SevenNet-l3i5 (machine-learned potential) run on cubic TiSiO4 (F-43m) finished: mean atomic volume = 21 Å3/atom
PBE+D3(BJ) run on tetragonal FeTe (P4/nmm), atomically thin sheet, 2L finished: energy of cleavage = 0.6 J/m^2